Computed values

Q: What does r2SCAN+rVV10 give for Pb substituting for Hg in cinnabar-type HgSe [P3221] (1 in 12)?
A: The substitution energy E_sub is -0.39 eV.

Task: estimate the mBEEF result for Ca substituting for Sr in SrIn2SnO6 [R3] (1 in 4) (remark: doubtful: it includes the strain energy of another functional's geometry).
Answer: substitution energy E_sub -0.29 eV